Simulation summary

| formula | case | method | remark | result |
|---|---|---|---|---|
| chalcopyrite-type zinc tin diphosphide | F_P, sublattice concentration 1/16 | PBEsol | - | substitution energy -1.96 eV |
| chalcopyrite silver gallium diselenide | Rh_Ag, sublattice concentration 1/8 | PBEsol | doubtful | net spin moment of the cell 1.111 μB; largest spin moment on one atom 0.604 μB |